Calculated properties

a-InGaZnO4 model prepared by cooling at 3 K/ps, O atom (bonded to 1 In, 1 Ga and 2 Zn at 1.88 to 2.27 Å), defect-free, quenched sample 7
functional: r2SCAN with semicore states
remark: such values missed their lab check; a learned potential made the glass
C_Q(¹⁷O): -2.95 MHz